1. monoclinic Cd2In2AlGaO8 (C2/m, no. 12): revPBE+D3(BJ) (remark: doubtful: it includes the strain energy of another functional's geometry) excess enthalpy over a mechanical mixture of Imma CdInGaO4 and Imma CdInAlO4 1.939 meV atom⁻¹
2. triclinic BaFe2P2O8 (100) surface (P-1, no. 2), 12.1 Å slab: DFT (r2SCAN) (remark: doubtful: it includes the strain energy of another functional's geometry) γ_surf 0.6 J/m2
3. cubic Al3Ag (111) surface (Pm-3m, no. 221), 7.0 Å slab: revPBE theoretical E_gap 0.0 eV
4. ZrTa2Si6 (C222): DFT (PBE) density of states within about 0.2 eV of the Fermi energy 0.227 states/eV per atom, isotropic shear modulus μ (Hill approximation) 132.2 GPa, polycrystalline Young's modulus (Hill) 313.6 GPa, Poisson's ratio (Voigt–Reuss–Hill average) 0.185, vL (polycrystal) 6.750 km s⁻¹, vt (polycrystal) 4.195 km s⁻¹
5. BiSbSeTe2 (P2/m), sheet, 1 layer: DFT (r2SCAN) ionization potential (IP) 5.3 eV
6. rhombohedral LaNi2Si (R-3m, no. 166): rVV10 density of states within about 0.2 eV of the Fermi energy 0.704 states/eV per atom, mean Fermi speed 4.237 10⁵ m/s
7. rhombohedral MgNiO2 (R-3m, no. 166), V(Ni)^{0} center, simulation box of 28 atoms: PBE0 (remark: doubtful: the step to a band edge, which was taken from another method's bands, may not hold here) theoretical E_gap (HOMO-LUMO) 0.000 eV
8. triclinic InGa4Al2Sb7 (P1, no. 1): DFT (PBEsol) theoretical E_gap (HOMO-LUMO) 0.000 eV